First-principles data

When tin on a lattice site (Sn_C) in cubic diamond (C) (neutral defects at 1e20 cm⁻³) is calculated with r2SCAN + T-matrix and Boltzmann transport (remark: this method missed its lab check), the reduction of the lattice thermal conductivity at 300 K is 81 % and the added thermal resistivity at 300 K is 1.8 m K/kW.
When N on O's site in beta-Ga2O3 (space group C2/m) (threefold (two tetrahedral Ga neighbors) O site, charge -1, no free-carrier scattering, 1e20 defects/cm³, averaged over directions) is calculated with r2SCAN + T-matrix and Boltzmann transport (remark: this method missed its lab check on dopants that give free carriers; the defect's scattering is probably a little low), the lattice thermal conductivity at 300 K (with only the defect's force-constant change) is 18.1 W/(m K).
When an O atom (bonded to 2 Ga and 1 Zn; 2.66 Å from the defect) at interstitial H (charge +1; as a hydroxyl; nearest metals Ga at 2.4 Å, Zn at 2.4 Å, Zn at 2.4 Å, Zn at 2.7 Å and Zn at 2.9 Å) in amorphous gallium-zinc oxide (1:2 Ga:Zn) is calculated with LAK on r2SCAN geometries (remark: such values missed their lab check; a learned potential made the glass; includes a lasting rearrangement of the glass), the quadrupole coupling C_Q of ¹⁷O is 5.58 MHz.
When the gas-phase ion-pair formation e⁻ + Zn(allyl)Me → ZnMe⁺ + allyl⁻ + e⁻ is calculated with B2GP-PLYP-D3(BJ)//ωB97X-D3(BJ) (remark: not checked against measurements), the thermochemical threshold energy at 0 K is 9.20 eV.